Simulation summary

MgVCo₂ (space group P4/mmm)
functional: r2SCAN
minimum vanadium–cobalt bond distance d_min: 2.43 Å
minimum magnesium–cobalt bond distance d_min: 2.72 Å

YPt₂In (space group P6₃/mmc)
functional: r2SCAN
minimum platinum–indium bond distance d_min: 2.75 Å
minimum yttrium–platinum bond distance d_min: 2.99 Å

CsPaOBr₄ (space group C2/m)
functional: r2SCAN+rVV10
minimum protactinium–oxygen bond distance d_min: 2.09 Å
minimum protactinium–bromine bond distance d_min: 2.75 Å
minimum cesium–bromine bond distance d_min: 3.61 Å

Ta₂Rh₆B (space group Fm-3m)
functional: r2SCAN
minimum rhodium–boron bond distance d_min: 2.03 Å
minimum tantalum–rhodium bond distance d_min: 2.79 Å

Cd₂MnPuO₆ (space group R-3)
functional: r2SCAN+U
minimum manganese–oxygen bond distance d_min: 1.93 Å
minimum cadmium–oxygen bond distance d_min: 2.19 Å
minimum plutonium–oxygen bond distance d_min: 2.21 Å

KInPu₂Cl₈ (space group P2/m)
functional: r2SCAN+U
minimum plutonium–chlorine bond distance d_min: 2.67 Å
minimum potassium–chlorine bond distance d_min: 3.06 Å
minimum indium–chlorine bond distance d_min: 3.08 Å

Li3GaAl2O6 (space group C2/m)
functional: r2SCAN
minimum aluminum–oxygen bond distance d_min: 1.92 Å
minimum gallium–oxygen bond distance d_min: 1.98 Å
minimum lithium–oxygen bond distance d_min: 2.07 Å

Sr₃Pd₂Sn₇ (space group Cmmm)
functional: r2SCAN
minimum palladium–tin bond distance d_min: 2.63 Å
minimum strontium–tin bond distance d_min: 3.35 Å

BaSrCu₃CmO₇ (space group Pmm2)
functional: r2SCAN
minimum copper–oxygen bond distance d_min: 1.83 Å
nearest-neighbour distance d(Cm–O): 2.41 Å
minimum strontium–oxygen bond distance d_min: 2.72 Å
minimum barium–oxygen bond distance d_min: 2.73 Å

YInSi (space group Cmcm)
functional: r2SCAN
distance between nearest silicon atoms: 2.41 Å
minimum indium–silicon bond distance d_min: 2.89 Å
minimum yttrium–silicon bond distance d_min: 2.95 Å

Ca₂PbNpO₆ (space group R3)
functional: r2SCAN+U
minimum neptunium–oxygen bond distance d_min: 2.08 Å
minimum calcium–oxygen bond distance d_min: 2.31 Å
minimum lead–oxygen bond distance d_min: 2.41 Å

CsNdGeI6 (space group P312)
functional: r2SCAN+rVV10
minimum germanium–iodine bond distance d_min: 3.00 Å
minimum neodymium–iodine bond distance d_min: 3.12 Å
minimum cesium–iodine bond distance d_min: 3.75 Å

AuAsOS (space group P2₁)
functional: r2SCAN
minimum arsenic–oxygen bond distance d_min: 1.77 Å
minimum gold–sulfur bond distance d_min: 2.28 Å

MnFeGe (space group Pnma)
functional: r2SCAN
minimum manganese–germanium bond distance d_min: 2.53 Å
minimum iron–germanium bond distance d_min: 2.57 Å

AcNp₂O₈ (space group Cm)
functional: r2SCAN+U
minimum neptunium–oxygen bond distance d_min: 1.83 Å
minimum actinium–oxygen bond distance d_min: 2.36 Å

In2Zr2TiS6 (space group C2/m)
functional: r2SCAN
minimum titanium–sulfur bond distance d_min: 2.50 Å
minimum zirconium–sulfur bond distance d_min: 2.56 Å
minimum indium–sulfur bond distance d_min: 3.09 Å

C₁₄H₁₀IN₃O₂ (space group P-1)
functional: r2SCAN+rVV10
minimum carbon–hydrogen bond distance d_min: 1.08 Å
minimum oxygen–nitrogen bond distance d_min: 1.23 Å
minimum carbon–nitrogen bond distance d_min: 1.29 Å
distance between nearest carbon atoms: 1.38 Å
minimum carbon–iodine bond distance d_min: 2.11 Å

CsMoO₂(PO₄) (space group Fddd)
functional: r2SCAN
minimum phosphorus–oxygen bond distance d_min: 1.52 Å
minimum molybdenum–oxygen bond distance d_min: 1.70 Å
minimum cesium–oxygen bond distance d_min: 3.00 Å

Pd₄Bi₃ (space group I4/mmm)
functional: r2SCAN
minimum palladium–bismuth bond distance d_min: 2.86 Å

RbAgPuS₃ (space group Cmcm)
functional: r2SCAN+rVV10
minimum silver–sulfur bond distance d_min: 2.46 Å
minimum plutonium–sulfur bond distance d_min: 2.72 Å
minimum rubidium–sulfur bond distance d_min: 3.31 Å

La₂LuSe₃ (space group P-3m1)
functional: r2SCAN+rVV10
minimum lutetium–selenium bond distance d_min: 2.82 Å
minimum lanthanum–selenium bond distance d_min: 3.00 Å

AuAlBr₅ (space group C2/c)
functional: r2SCAN+rVV10
minimum aluminum–bromine bond distance d_min: 2.25 Å
minimum gold–bromine bond distance d_min: 2.48 Å

Hf₄Co₂Bi₅ (space group P2/m)
functional: r2SCAN+rVV10
minimum hafnium–cobalt bond distance d_min: 2.53 Å
minimum cobalt–bismuth bond distance d_min: 2.84 Å
minimum hafnium–bismuth bond distance d_min: 3.03 Å

ordered HfTa₀.₅Nb₂.₅ (space group I4/mmm)
functional: r2SCAN
distance between nearest niobium atoms: 2.83 Å
minimum tantalum–niobium bond distance d_min: 2.83 Å
minimum hafnium–niobium bond distance d_min: 2.99 Å